free-standing 6-cation-layer film of hexagonal P-3m1 La₂O₃ with (0001) faces, 2×2 surface cell of 53 Å² with 1 Sc on La sites in the outermost cation layer, unterminated, Miller indices referred to a 3.9 × 3.9 × 6.1 Å cell by r²SCAN on r²SCAN+rVV10 geometries (remark: not checked against measurements; includes a lasting rearrangement of the host) => solution energy (taking up bixbyite Sc2O3 and giving off hexagonal La2O3) 1.103 eV per Sc, E_vac offset change vs. undoped film (dopant-side face − far face) -1.62 eV
unsupported (110) slab of rutile TiO₂ (space group P42/mnm) containing 6 cation layers, (2×1) slab cell, clean, 2 Sc-for-Ti substitution and 1 V_O per 38 Å² surface unit cell, dopants at the slab centre by LDA on r²SCAN+rVV10 geometries (remark: not checked against measurements) => solution energy (taking up bixbyite Sc2O3 and giving off rutile TiO2) 1.129 eV per Sc, absolute change on doping in the vacuum-level difference between the two faces 0.11 eV